{"compound": "Ba₃Sr₂CaO₆", "space_group": "C2", "method": "MACE-MPA-0+D3(BJ) (machine-learned potential)", "volume [Å³ per atom]": 18.6}
{"compound": "SrCoMgGa2", "space_group": "P4/mmm", "method": "PBEsol", "volume [Å³ per atom]": 20.2}
{"compound": "TaMoN₂", "space_group": "Pmm2", "system": "Pmm2-ordered, unlike-pair fraction 17%", "method": "PBEsol", "volume [Å³ per atom]": 10.3}
{"compound": "Ga5As2Sb3", "space_group": "I-4m2", "system": "+1.6% uniaxial strain along [110]", "method": "MACE-MPA-0+D3(BJ) (machine-learned potential)", "volume [Å³ per atom]": 26.4}
{"compound": "WCoRu₃", "space_group": "Cm", "method": "vdW-DF3-opt1", "volume [Å³ per atom]": 13.3}
{"compound": "CrFePt2", "space_group": "Pmmn", "method": "PET-OMat-S (machine-learned potential)", "volume [Å³ per atom]": 13.3}
{"compound": "Cs3NaTe4", "space_group": "Immm", "method": "PET-OMAD-S (machine-learned potential)", "volume [Å³ per atom]": 46.4}
{"compound": "GeCl₂Br₂", "space_group": "C2/c", "system": "3 GPa", "method": "PET-OMat-S+D3(BJ) (machine-learned potential)", "volume [Å³ per atom]": 25.9}